Simulation summary

When KSbS2(001) (C2/c, No. 15) (11.9 Å thick film) is calculated with PBE, the ionization energy is 4.78 eV.
When GaAs (F-43m) is measured, the ionisation energy is 5.4 eV. We ran LDA on wurtzite gallium monoarsenide(10-10) (P6_3mc, No. 186) (3.4 Å thick film) and found that its ionization energy is 5.49 eV.
We ran PBE on tetragonal hafnium(IV) oxide(100) (5.4 Å thick film) and found that its ionization energy is 4.76 eV.
When ordered Hf0.5Ti0.5O2(100) (P-42_1m, No. 113) (9.3 Å thick film) is calculated with PBE, the ionization energy is 7.63 eV.
When the (100) surface of GaAl2As3 (Imm2) (8.0 Å film) is calculated with PBEsol, the ionization energy is 5.27 eV.
When a sheet of ScSbSe2Te (R3m) (1 layer) is calculated with r2SCAN (remark: doubtful), the ionization energy is 6.28 eV.
When the (001) surface of ullmannite-type PdSbS (P213) (12.5 Å film) is calculated with r2SCAN, the ionization energy is 4.96 eV.
When the (010) surface of CrF2 (P21/c) (9.3 Å film) is calculated with HSE06, the ionization energy is 4.80 eV.
When NaSbTe2(11-20) (R-3m, No. 166) (4.4 Å thick film) is calculated with PBEsol, the ionization energy is 4.43 eV.
When magnesium metasilicate(100) (C2/m, No. 12) (20.7 Å thick film) is calculated with WC, the ionization energy is 6.54 eV.
We ran HSE06 on Cd2HgSeTe2(11-20) (P3m1, No. 156) (4.5 Å thick film) and found that its ionization energy is 5.86 eV.
We ran PBEsol on ordered Mg0.5Zn0.5O(11-20) (R-3m, No. 166) (7.5 Å thick film) and found that its ionization energy is 4.71 eV.